DFT results

compound; symmetry; method; longitudinal wave velocity of the polycrystalline aggregate [km s⁻¹]; aggregate shear-wave velocity VS [km s⁻¹]; Debye temperature derived from elastic moduli [K]
Ti₂MoAl₃; Cmmm; GGA-PBEsol; 6.927; 3.833; 511.5